DFT results

Compound; Symmetry; Theory; Result
Rb2LiGaF6; R-3m; PBE; formation energy per atom -2.82 eV per atom
Mg1 P2 Ru2; No. 139; r²SCAN; "theoretical density 6.48 g cm⁻³; cohesive energy per atom 4.94 eV per atom; Fermi-level density of states 0.385 per eV per atom"